Computed values

| compound | theory | remark | log10(kf/s⁻¹) at 200 °C | log10(kf/s⁻¹) at 300 °C | log10(kf/s⁻¹) at 400 °C | log10 of the reverse rate constant in s⁻¹ at 300 °C, per site at unit coverages |
|---|---|---|---|---|---|---|
| surface decomposition of AlFI* to AlI* + F* on the Al termination of Ni₂Al₃(10-11) | harmonic transition-state theory on rev-vdW-DF2 | this method missed its lab check on barriers | 8.3 | 9.0 | 9.4 | 7.1 |